When the band of the scissor of SiH2 bonded to Ge and Si (one mode per cell) at the reacting site after the step Si2H6(g) → Si2H5* + H* (at two bonded surface atoms (bare Ge and bare Ge)) on otherwise H-covered Si(110) (1.3 nm² cell) is calculated with r²SCAN+rVV10 (remark: the product may have lower forms), the ν̃_harm is 910 cm⁻¹ and the harmonic freq. (deuterated, H → D) is 663 cm⁻¹.
We ran RPBE at r²SCAN's lattice on Mg at the Si position (Mg_Si) in β-Si3N4 (P6_3/m) (charge 0, Cs symmetry, local vibrational mode: the 3rd highest of 6, mostly of atoms other than the defect's Mg, in a phonon gap) (remark: its lab check passed, but had no case like this) and found that its ν_harm is 829 cm⁻¹.
We ran r²SCAN+rVV10 on the band of the Si-O stretch of OH bonded to Si (mixed with the motion of the slab's own bonds; one mode per cell) at the reacting site after the step O-HfCl3* + H2S → O-HfCl2(SH)* + HCl (earlier: HfCl4 binds at O-H and loses Cl as HCl) on Q³ α-cristobalite SiO2(101) surface (4.9 SiOH nm⁻²) (1.6 nm² cell) (remark: such values missed their lab check in r2SCAN+rVV10; the product may have lower forms) and found that its ν̃_harm is 950 cm⁻¹ and its harmonic freq. (deuterated, H → D) is 956 cm⁻¹.
We ran RPBE at r²SCAN's lattice on S at the O position neighboring C at the O position (S_O–C_O) in m-HfO2 (charge +4, at a 3-fold site of O, C1 symmetry, local vibrational mode: the 2nd highest of 3, mainly a stretch of O-C) (remark: its lab check passed, but had no case like this) and found that its ν_harm is 1105 cm⁻¹.
We ran r²SCAN+rVV10 on the band of the rock of CH3 bonded to C (the 2nd highest in wavenumber of 3 such; 3 modes per cell) at the reacting site after the step O-H* + Hf(NEtMe)4 → O-Hf(NEtMe)3* + HNEtMe on Ge(100)-(2×1) with 0.5 ML OH and 0.5 ML H (one of each on every dimer, OH all on one side of the row) (1.3 nm² cell) (remark: the product may have lower forms) and found that its intensity-weighted mean harmonic frequency is 893 cm⁻¹ and its harmonic freq. (deuterated, H → D) is 729 cm⁻¹.
We ran r²SCAN+rVV10 on a loss peak (mostly the N-H stretch of weakly hydrogen-bonded NH bonded to three Al) in the infrared difference spectrum (after less before, reacting groups only, field normal to the surface, 20 cm-1 line width) of the step N-H* + Hf(NEtMe)4 → N-Hf(NEtMe)3* + HNEtMe on saturated AlN(10-10) with one Al–NH2 bond per topmost Al and one N–H bond per topmost N (0.9 nm² cell) (remark: noisy force constants; the product may have lower forms) and found that its ν̃_harm is 3293 cm⁻¹.
When interstitial H neighboring C at the O position (H_i–C_O) in α-Al2O3 (charge 0, C1 symmetry, local vibrational mode: the highest of 2, mainly a stretch of C-H) is calculated with DFT-r2SCAN, the ν_harm is 3152 cm⁻¹, the harmonic LVM frequency ω after D-for-H substitution at the defect is 2309 cm⁻¹ and the vibrational frequency in the harmonic approximation with the defect's C labelled as ¹³C rather than ¹²C is 3143 cm⁻¹.
We ran RPBE at r²SCAN's lattice on interstitial O neighboring Ga at the Si position (O_i–Ga_Si) in 4H-SiC (P6_3mc) (4H polytype, charge +1, Cs symmetry, local vibrational mode: the highest of 3, mainly a stretch of C-O) and found that its ν_harm is 1306 cm⁻¹.